Simulation summary

Compound & Case & Functional & Remark & Gallium-69 contact hyperfine constant [MHz] & Anisotropic part (A∥ − a$_{iso}$)/2 of the ⁶⁹Ga hyperfine interaction [MHz] \\
\hline
GaN & N vacancy defect complexed with Be on the Ga site, charge +1, spin 1/2, about C3v symmetry, nucleus: Ga with 4 N at 1.94 to 1.95 Å, 3.22 Å from the atom with the most spin & DFT-HSE06 & this charge is never the stable one; rough, as it's sensitive to the k-mesh; the isotropic part lacks core polarization & 24.6 & 0.85 \\